According to PBEsol, the Sc-Fe-Rh compound Sc₃FeRh₂ (P4/mmm) has a S-wave velocity of the polycrystalline material of 2.903 km/s and a θ_D^el of 387.5 K. According to PBEsol, TaNbCo₂SiGe (I4̄) has a S-wave velocity of the polycrystalline material of 3.492 km/s and a θ_D^el of 472.2 K. At the PET-OMat-S (machine-learned potential) level, Ba₄Ag₃AuAs₂P₂ (Imm2) shows a S-wave velocity of the polycrystalline material of 2.110 km/s and a θ_D^el of 231.0 K. According to SevenNet-0 (machine-learned potential), Ru4Ni3PdP4 (P-43m) has a S-wave velocity of the polycrystalline material of 2.243 km/s and a θ_D^el of 316.4 K. At the HSE06 level, Cr6PdPtN2 (Fm-3m) shows a S-wave velocity of the polycrystalline material of 4.476 km/s and a θ_D^el of 665.0 K. According to PET-MAD-S 1.6 (machine-learned potential), Ta₃NbAs₄P₄ (P1) has a S-wave velocity of the polycrystalline material of 3.157 km/s and a θ_D^el of 404.6 K. At the HSE06 level, Co₂AlGe (cobalt aluminum germanide) (P4/mmm) shows a S-wave velocity of the polycrystalline material of 3.360 km/s and a θ_D^el of 493.4 K. According to PET-OMat-S (machine-learned potential), ZnAl2Se3S (Cm) has a S-wave velocity of the polycrystalline material of 2.689 km/s and a θ_D^el of 309.4 K. According to AM05, CsKPdBr4 (I-4m2) has a S-wave velocity of the polycrystalline material of 1.094 km/s and a θ_D^el of 105.7 K. At the PET-OMat-S (machine-learned potential) level, Zn₃Ga₃Sb₂AsS₃ (Cm) shows a S-wave velocity of the polycrystalline material of 2.582 km/s and a θ_D^el of 295.1 K. At the PET-OMAD-S (machine-learned potential) level, GaAlSb₂ (gallium aluminum antimonide) (R3m) shows a S-wave velocity of the polycrystalline material of 2.379 km/s and a θ_D^el of 256.7 K. At the PBEsol level, rock-salt TiC (Fm-3m) shows a S-wave velocity of the polycrystalline material of 6.095 km/s and a θ_D^el of 934.6 K. In the lab, it shows a transverse speed of sound of 6.1 km/s (ceramic, 96% dense, pulse-echo ultrasonic) and a Debye temperature of 841 K. According to PBEsol, LaCoAs (lanthanum cobalt arsenide) (I4₁md) has a S-wave velocity of the polycrystalline material of 2.301 km/s and a θ_D^el of 285.1 K. At the PBEsol level, CuAsS₂ (Pnma) shows a S-wave velocity of the polycrystalline material of 2.612 km/s and a θ_D^el of 327.6 K. At the MACE-MPA-0 (machine-learned potential) level, the Y-Zn-Al-Ga compound Y₂Zn₄AlGa₃ (C222) shows a S-wave velocity of the polycrystalline material of 2.749 km/s and a θ_D^el of 344.5 K. According to PBEsol, Hg₃SSe₂ (C2/c) has a S-wave velocity of the polycrystalline material of 1.164 km/s and a θ_D^el of 131.2 K. At the PBEsol level, Lu₂Pd₂Si (lutetium palladium silicide) (Immm) shows a S-wave velocity of the polycrystalline material of 1.926 km/s and a θ_D^el of 243.0 K. At the MACE-MPA-0 (machine-learned potential) level, Zn₃Ge₃P₃Sb₂As (Cm) shows a S-wave velocity of the polycrystalline material of 2.233 km/s and a θ_D^el of 257.6 K. At the PBEsol level, Zr4Al7B (P-6m2) shows a S-wave velocity of the polycrystalline material of 3.720 km/s and a θ_D^el of 480.1 K. At the r²SCAN level, SrMg₃Ge₂ (strontium magnesium germanide) (Pn3̄m) shows a S-wave velocity of the polycrystalline material of 2.306 km/s and a θ_D^el of 259.1 K. According to PBEsol, KReCl6 (R-3) has a S-wave velocity of the polycrystalline material of 1.156 km/s and a θ_D^el of 131.0 K. At the PET-OMat-S (machine-learned potential) level, CuAgHgSiTe₄ (I4̄) shows a S-wave velocity of the polycrystalline material of 1.625 km/s and a θ_D^el of 173.5 K. At the PBEsol level, the Rh-Co compound RhCo₅ (P4/mmm) shows a S-wave velocity of the polycrystalline material of 3.363 km/s and a θ_D^el of 501.7 K. According to PET-OMat-S (machine-learned potential), the Mg-Pt-Au-Ga compound Mg₄Pt₃AuGa₂ (C2) has a S-wave velocity of the polycrystalline material of 1.853 km/s and a θ_D^el of 235.5 K. At the PBEsol level, ZrWCoSi₂ (zirconium tungsten cobalt silicide) (I4̄m2) shows a S-wave velocity of the polycrystalline material of 2.471 km/s and a θ_D^el of 337.1 K. At the PET-OMAD-S (machine-learned potential) level, the Ta-Nb-Mo-W compound Ta₂Nb₄Mo₅W (I4/mmm) shows a S-wave velocity of the polycrystalline material of 2.188 km/s and a θ_D^el of 289.7 K. According to PBEsol, Ba₃FeNb₂O₉ (barium iron niobium oxide) (P3̄m1) has a S-wave velocity of the polycrystalline material of 3.495 km/s and a θ_D^el of 488.5 K. According to HISS, YIn2AlN4 (Pmm2) has a S-wave velocity of the polycrystalline material of 3.186 km/s and a θ_D^el of 437.9 K. At the PBEsol level, La2CdPbO4Br2 (Amm2) shows a S-wave velocity of the polycrystalline material of 1.255 km/s and a θ_D^el of 151.4 K. At the PBEsol level, Rb₂Cd₂F₄BrCl (I4mm) shows a S-wave velocity of the polycrystalline material of 1.479 km/s and a θ_D^el of 173.7 K. At the PBEsol level, Ga₂B₂AsP₃ (Pm) shows a S-wave velocity of the polycrystalline material of 4.313 km/s and a θ_D^el of 563.5 K. According to r²SCAN, PbGe₃O₈ (Cmmm) has a S-wave velocity of the polycrystalline material of 3.821 km/s and a θ_D^el of 580.6 K.